amorphous SiO2 surface bearing 4.1 OH groups per nm², reaction O-[C5H15N2Si]* + Ru(EtCp)2 → O-Ru(EtCp)* + [C5H15N2Si]EtCp (Ru(EtCp)2 = bis(ethylcyclopentadienyl)ruthenium) at a full inhibitor layer of tris(dimethylamino)(methyl)silane (bound by SiMe(NMe2)3 + H* → SiC5H15N2* + C2H7N; 1.4 per nm²), 1.45 nm² cell, gas at 10 Pa | transition-state theory on rev-vdW-DF2//r2SCAN+rVV10 (remark: not checked against measurements; from a constrained structure, not a true saddle; one patch of a glass that a learned potential made; the slab has a lower form; with estimated vibrations) | log10 of the first-order rate constant for reaction of the adsorbed species, in s⁻¹, at 250 °C -35.5
bare Cu(111) surface, reaction [C11H19O2]* + HfCp(NMe2)3 → NMe2* + [C11H19O2]Hf(C5H5)(NMe2)2* (HfCp(NMe2)3 = (cyclopentadienyl)tris(dimethylamido)hafnium) at a full inhibitor layer of 2,2,6,6-tetramethyl-3,5-heptanedione (enol) (bound by Hthd → C11H19O2* + ½ H2; 1.3 per nm²), 1.48 nm² cell, gas at 10 Pa | transition-state theory on rev-vdW-DF2//r2SCAN+rVV10 (remark: not checked against measurements; from a constrained structure, not a true saddle; the top may be a constrained point on the way into the layer; with estimated vibrations) | log10 of the first-order rate constant for reaction of the adsorbed species, in s⁻¹, at 250 °C -2.2
bare Ru(0001) surface, reaction [C5H6O2]H* + Ru(dmpd)2 → [C5H6O2]Ru(dmpd)* + Hdmpd (Ru(dmpd)2 = bis(2,4-dimethylpentadienyl)ruthenium) at a full inhibitor layer of acetylacetone (enol) (bound by Hacac → C5H7O2* + ½ H2; 2.5 per nm²), less one molecule per cell,, 1.57 nm² cell, gas at 10 Pa | transition-state theory on rev-vdW-DF2//r2SCAN+rVV10 (remark: not checked against measurements; from a constrained structure, not a true saddle; with estimated vibrations) | log10 of the first-order rate constant for reaction of the adsorbed species, in s⁻¹, at 250 °C -1.2
amorphous Si3N4 with 4.3 NH2 and 4.3 NH per 100 Å² of surface, reaction Ru(chd)(CO)3 → RuC9H8O3(NH2)* (in which the surface's Si-N bond parts, with what it took from the surface in brackets; Ru(chd)(CO)3 = tricarbonyl(1,3-cyclohexadiene)ruthenium), 1.16 nm² cell, gas at 10 Pa | transition-state theory on optB88-vdW//r2SCAN+rVV10 (remark: r2SCAN+rVV10 missed its lab check on sticking probabilities; its edge-sharing tetrahedra may be unusually reactive; one patch of a glass that a learned potential made; the slab has a lower form; with estimated vibrations) | log10 of the first-order rate constant for reaction of the adsorbed species, in s⁻¹, at 250 °C -5.5
bare TiN(100), reaction [C2H3O2]* + Ru(tmm)(CO)3 → [C2H3O2]Ru(tmm)(CO)2* + CO (Ru(tmm)(CO)3 = tricarbonyl(trimethylenemethane)ruthenium) at a full inhibitor layer of acetic acid (bound by AcOH → C2H3O2* + ½ H2; 5.6 per nm²), 1.78 nm² cell, gas at 10 Pa | transition-state theory on optB88-vdW//r2SCAN+rVV10 (remark: not checked against measurements; from a constrained structure, not a true saddle; with estimated vibrations) | log10 of the first-order rate constant for reaction of the adsorbed species, in s⁻¹, at 250 °C -28.1
a-WO3 with 4.1 OH/nm² (W native oxide model), reaction [C2H3O2]* + MoO2Cl2 → Cl* + [C2H3O2]MoO2Cl at a full inhibitor layer of acetic acid (bound by AcOH + OH* → C2H3O2* + H2O; 3.4 per nm²), less one molecule per cell,, 1.46 nm² cell, gas at 10 Pa | transition-state theory on ωB97M-V//r2SCAN+rVV10 (remark: not checked against measurements; from a constrained structure, not a true saddle; one patch of a glass that a learned potential made; with estimated vibrations) | log10 of the first-order rate constant for reaction of the adsorbed species, in s⁻¹, at 400 °C -2.2
amorphous HfO2 surface bearing 6.7 OH groups per nm², reaction O-H* + HfI4 → O-HfI3* + HI at a full inhibitor layer of aniline (bound by aniline + OH* → C6H6N* + H2O; 4.2 per nm²), less one molecule per cell,, 1.19 nm² cell, gas at 10 Pa | transition-state theory on optB88-vdW//r2SCAN+rVV10 (remark: not checked against measurements; one patch of a glass that a learned potential made; with estimated vibrations) | log10 of the first-order rate constant for reaction of the adsorbed species, in s⁻¹, at 250 °C 2.7
bare Mo(110), reaction MoCp2H2 → C10H11Mo* + H* (by C-H scission; MoCp2H2 = bis(cyclopentadienyl)dihydridomolybdenum), 1.12 nm² cell, gas at 10 Pa | transition-state theory on optB88-vdW//r2SCAN+rVV10 (remark: r2SCAN+rVV10 missed its lab check on sticking probabilities; the adsorbed molecule has a nearly broken bond; with estimated vibrations) | log10 of the first-order rate constant for reaction of the adsorbed species, in s⁻¹, at 250 °C 9.4
amorphous Al2O3 surface bearing 7.2 OH groups per nm², reaction O-[C3H9Si]* + MoO2Cl2 → O-MoOCl2(O[C3H9Si])* at a full inhibitor layer of hexamethyldisilazane (bound by SiMe3(NHSiMe3) + H* → SiC3H9* + SiC3H11N; 2.7 per nm²), 1.11 nm² cell, gas at 10 Pa | transition-state theory on rev-vdW-DF2//r2SCAN+rVV10 (remark: not checked against measurements; one patch of a glass that a learned potential made; the slab has a lower form; with estimated vibrations) | log10 of the first-order rate constant for reaction of the adsorbed species, in s⁻¹, at 400 °C 3.0
2×1-reconstructed Si(100) with both atoms of each dimer terminated by one H apiece, reaction Si-H* + RuO4 → Si-(RuO4·H)*, 1.18 nm² cell, gas at 10 Pa | transition-state theory on rev-vdW-DF2//r2SCAN+rVV10 (remark: this method missed its lab check on sticking probabilities; a lower path may exist; a lower, reacted state exists; an electron probably moves on adsorption; with estimated vibrations) | log10 of the first-order rate constant for reaction of the adsorbed species, in s⁻¹, at 250 °C 10.1
bare W(110) surface, reaction [S]* + HfCl4 → Cl* + [S]HfCl3* at a full inhibitor layer of benzenethiol (bound by PhSH → C6H5* + S* + ½ H2; 2.0 per nm²), 1.48 nm² cell, gas at 10 Pa | transition-state theory on optB88-vdW//r2SCAN+rVV10 (remark: not checked against measurements; with estimated vibrations) | log10 of the first-order rate constant for reaction of the adsorbed species, in s⁻¹, at 250 °C 10.3
hydroxylated ZrO2(-111) in the monoclinic phase, with 4.5 bridging OH/nm², reaction [C6H6N]* + Ru(EtCp)2 → EtCp* + [C6H6N]Ru(EtCp)* (Ru(EtCp)2 = bis(ethylcyclopentadienyl)ruthenium) at a full inhibitor layer of aniline (bound by aniline + OH* → C6H6N* + H2O; 2.3 per nm²), 1.33 nm² cell, gas at 10 Pa | transition-state theory on rev-vdW-DF2//r2SCAN+rVV10 (remark: not checked against measurements; from a constrained structure, not a true saddle; with estimated vibrations) | log10 of the first-order rate constant for reaction of the adsorbed species, in s⁻¹, at 250 °C -6.8
a-MoO3 surface (4.1 OH nm⁻²) representing the native oxide of molybdenum, reaction [C6H6N]* + MoCl5 → Cl* + [C6H6N]MoCl4 at a full inhibitor layer of aniline (bound by aniline + OH* → C6H6N* + H2O; 2.7 per nm²), 1.46 nm² cell, gas at 10 Pa | transition-state theory on HSE06-D3(BJ)//r2SCAN+rVV10 (remark: not checked against measurements; from a constrained structure, not a true saddle; one patch of a glass that a learned potential made; with estimated vibrations) | log10 of the first-order rate constant for reaction of the adsorbed species, in s⁻¹, at 400 °C -4.1
bare Co(0001) surface, reaction Ru(tmm)(CO)3 → C7H5O3Ru* + H* (by C-H scission; Ru(tmm)(CO)3 = tricarbonyl(trimethylenemethane)ruthenium) at a full inhibitor layer of aniline (bound by aniline → C6H6N* + ½ H2; 2.0 per nm²), less one molecule per cell,, 1.47 nm² cell, gas at 10 Pa | transition-state theory on optB88-vdW//r2SCAN+rVV10 (remark: not checked against measurements; from a constrained structure, not a true saddle; other bonds change too; the inhibitors move aside, over an unknown barrier; the top may be a constrained point on the way into the layer; with estimated vibrations) | log10 of the first-order rate constant for reaction of the adsorbed species, in s⁻¹, at 250 °C 5.4
amorphous Si2N2O surface terminated with 1.7 NH2, 3.4 OH and 3.4 NH groups per nm², reaction MoF6 → MoF5* + F* (opening one of the surface's Si-N bonds), 1.18 nm² cell, gas at 10 Pa | transition-state theory on optB88-vdW//r2SCAN+rVV10 (remark: r2SCAN+rVV10 missed its lab check on sticking probabilities; a higher saddle may lie on the way; includes a surface proton's move; its edge-sharing tetrahedra may be unusually reactive; one patch of a glass that a learned potential made; the slab has a lower form; with estimated vibrations) | log10 of the first-order rate constant for reaction of the adsorbed species, in s⁻¹, at 250 °C -1.1